Computed values

HSE06 run on RuNi4 (I4/m), (110) surface, 4.0 Å film finished: calculated E_gap = 0.00 eV
r2SCAN+rVV10 run on Sn2NiF6 (P-3) finished: directionally averaged hole effective mass (harmonic mean) = 3.374 m_0, largest local spin magnetic moment μ_spin = 1.759 Bohr magnetons
HSE06 run on Sr2Ni2As2N (C2/m), Ge(As), 1 in every 8 substituted finished: density of electronic states g(E) within roughly 0.4 eV on either side of the Fermi level = 0.390 states/eV per atom
r²SCAN run on KTiPSe5(110) (C2/m), film 13.5 angstroms in thickness finished: VBM depth below vacuum = 5.86 eV
PET-MAD-S 1.6 (machine-learned potential) run on K2TlAgH4 (Imm2) (remark: doubtful: the cell and its end members may not have kept one structure) finished: E_mix (ref. Tl3AgH4 and K3AgH4, both Imm2) = -116.3 meV/atom
r²SCAN run on La2InGe (Amm2), neutral Ge vacancy, 28-atom cell, from the pure elements finished: energy of formation = 2.87 eV
r2SCAN+SOC run on Mo8Ru(110) (I4/mmm), film 6.6 angstroms in thickness finished: vacuum work function = 4.77 eV
r²SCAN run on Sc2InGaN4 (R3m), neutral In-on-Ga antisite, 32-atom cell finished: mean outward NN displacement Δr around the defect = 0.075 Å, maximum atomic displacement in the host lattice = 0.082 Å
MACE-MPA-0 (machine-learned potential) run on Ti5TaCo4 (P4/mmm), (110) surface, 6.3 Å film finished: surface energy per unit area = 1.92 J m-2
r2SCAN+SOC run on Ag2CdSiSeTe3 (Cm), neutral V(Si), 32-atom simulation cell, with respect to the elemental phases (remark: doubtful: it includes the strain energy of another functional's geometry) finished: energy of formation = 2.46 eV
HSE06 run on CsRu2As2 (I4/mmm) finished: calculated E_gap = 0.00 eV
PBEsol run on Au4Cu (I4/m) finished: mean atomic volume = 16.0 A^3/atom
PBEsol run on MoPd4(10-11) (R-3m), film 4.7 angstroms in thickness finished: calculated E_gap = 0.00 eV
r²SCAN run on VPd9Zn2 (P4/mmm) finished: unit-cell edge length a = 3.858 Å, c lattice constant = 11.65 Å
PBEsol run on MgPb4Se5 (C2/m) finished: aggregate shear-wave velocity V_S = 1.917 km s⁻¹, Debye temperature derived from elastic moduli = 212.3 K
HSE06 run on Ba2Sr2SiGe (P-4m2) finished: density ρ = 3.763 g/cm3, ⟨d_NN⟩ = 3.400 Å, mean separation ⟨d⟩ between silicon and its 8 closest neighbors = 3.400 Å, mean separation ⟨d⟩ between germanium and its 8 closest neighbors = 3.409 Å
r2SCAN+D3(BJ)-ATM+SOC run on ordered In0.8Al0.2Sb (I-4), neutral In(i), 40-atom simulation cell, with respect to the elemental phases (remark: doubtful: it includes the strain energy of another functional's geometry) finished: energy of formation = 1.72 eV
PBEsol run on MgSnFeF6(100) (C2), film 7.9 angstroms in thickness finished: conduction band minimum below the vacuum level = 3.53 eV
PBEsol run on B2S2O9, neutral V(B) in a sheet, 52-atom simulation cell, with respect to the elemental phases finished: energy of formation = 10.47 eV
LDA run on CdSn2Se2S (I4/mmm) (remark: doubtful: it includes the strain energy of another functional's geometry) finished: E_mix (ref. CdSn2S3 and CdSn2Se3, both I4/mmm) = 14.50 meV/atom
r2SCAN+D3(BJ) run on Nb2TeSe5 (Pm) finished: mean atomic volume = 22.2 A^3/atom
LDA run on Ca4Bi2O (I4/mmm), N substituting for O, 1 in 5 (remark: doubtful: it includes the strain energy of another functional's geometry) finished: substitution energy = 4.02 eV
r2SCAN+rVV10 run on α-Ta2C (P-3m1), Ni(Ta), 1 in every 18 substituted (remark: doubtful: it includes the strain energy of another functional's geometry) finished: substitution energy = 2.81 eV
vdW-DF2 run on CaPSe3(100) (P2_1/c), film 11.3 angstroms in thickness (remark: doubtful: it includes the strain energy of another functional's geometry) finished: surface energy per unit area = 0.33 J m-2